| Crystal | Space group | System | Method | Result |
|---|---|---|---|---|
| TiHfCN | Cm | - | PET-MAD-S 1.6 (machine-learned potential) | lowest zone-center optical phonon frequency (negative if imaginary) 137.6 cm⁻¹ |
| half-Heusler ZrNiSn | F-43m | (001) biaxial strain, ε = -1% | PET-MAD-S 1.6 (machine-learned potential) | lowest zone-center optical phonon frequency (negative if imaginary) 191.8 cm⁻¹ |
| Ba2AlTaO6 | Fm-3m | - | DFT-PBEsol | lowest zone-center optical phonon frequency (negative if imaginary) 135.2 cm⁻¹; mean electronic dielectric constant ε∞ 4.716; mean long-wavelength refractive index 2.172; optical birefringence (extraordinary minus ordinary) 0.000 |
| CaH2O2 | - | 2D sheet | PBEsol+U | lowest zone-center optical phonon frequency (negative if imaginary) 241.3 cm⁻¹ |
| Sc3Al2InN6 | P31m | - | PET-OMat-S (machine-learned potential) | lowest zone-center optical phonon frequency (negative if imaginary) 143.1 cm⁻¹ |
| NaSnN | P63mc | -3% strain along [0001], no Poisson relaxation | DFT-PBEsol | lowest zone-center optical phonon frequency (negative if imaginary) 43.95 cm⁻¹; mean electronic dielectric constant ε∞ 8.355; mean long-wavelength refractive index 2.890 |
| ordered Ge0.25Si0.75 | P3m1 | +1.6% axial strain in the [0001] direction | DFT-r2SCAN | lowest zone-center optical phonon frequency (negative if imaginary) 98.68 cm⁻¹ |
| NiAs2 | Fm-3m | - | DFT-PBEsol | lowest zone-center optical phonon frequency (negative if imaginary) 169.0 cm⁻¹ |
| Ca2VN3 | C2/c | (001) biaxial strain, ε = +1.5% | DFT-PBEsol | lowest zone-center optical phonon frequency (negative if imaginary) 78.22 cm⁻¹; mean electronic dielectric constant ε∞ 7.024; mean long-wavelength refractive index 2.650 |
| TaMo | Cmmm | - | DFT-PBE | lowest zone-center optical phonon frequency (negative if imaginary) 167.7 cm⁻¹ |
| SrScC4 | C2/m | - | DFT-PBEsol | lowest zone-center optical phonon frequency (negative if imaginary) 130.4 cm⁻¹ |
| GaBP2 | P3m1 | - | DFT (LDA) | lowest zone-center optical phonon frequency (negative if imaginary) 118.4 cm⁻¹ |
| KYO2 | R-3m | - | DFT-PBE | lowest zone-center optical phonon frequency (negative if imaginary) 100.6 cm⁻¹; mean electronic dielectric constant ε∞ 3.557; mean long-wavelength refractive index 1.886; optical birefringence (extraordinary minus ordinary) -0.148 |
| MgCdHgO3 | Cmc21 | - | PET-OMat-S (machine-learned potential) | lowest zone-center optical phonon frequency (negative if imaginary) 22.42 cm⁻¹ |
| SnSi2O6 | C2 | - | DFT-PBE | lowest zone-center optical phonon frequency (negative if imaginary) 101.2 cm⁻¹; mean electronic dielectric constant ε∞ 2.753 |
| TiSi | Cmmm | (001) biaxial strain, ε = +3% | DFT (LDA) | lowest zone-center optical phonon frequency (negative if imaginary) 124.9 cm⁻¹ |
| HfMo2N3 | P-3m1 | - | SevenNet-l3i5 (machine-learned potential) | lowest zone-center optical phonon frequency (negative if imaginary) 48.48 cm⁻¹ |
| SbRuO3 | R3c | - | SevenNet-l3i5 (machine-learned potential) | lowest zone-center optical phonon frequency (negative if imaginary) 100.9 cm⁻¹ |
| Al2NP | R3m | -0.5% axial strain in the [1-100] direction | DFT-PBEsol | lowest zone-center optical phonon frequency (negative if imaginary) 147.3 cm⁻¹ |
| PdAu4Cu3Sn4 | C2/m | - | DFT (LDA) | lowest zone-center optical phonon frequency (negative if imaginary) 17.92 cm⁻¹ |
| Zr2CN | P-3m1 | - | DFT-r2SCAN | lowest zone-center optical phonon frequency (negative if imaginary) 182.6 cm⁻¹ |
| BaSb2O6 | P-31m | (0001) biaxial strain, ε = -1.2% | PW91 | lowest zone-center optical phonon frequency (negative if imaginary) 89.52 cm⁻¹ |
| Pt2CoPdSi8 | R-3m | - | MACE-MPA-0 (machine-learned potential) | lowest zone-center optical phonon frequency (negative if imaginary) -35.32 cm⁻¹ |
| ordered In1.5Ga0.5S3 | R3 | - | DFT-PBE | lowest zone-center optical phonon frequency (negative if imaginary) 58.22 cm⁻¹ |